At the PET-OMAD-S+D3(BJ) (machine-learned potential) level, trigonal Mo2SSe3 [P-3m1] (P-3m1 ordered phase, 5% dissimilar pairs) shows a total energy with respect to the P3m1-ordered phase of 2.702 meV per atom.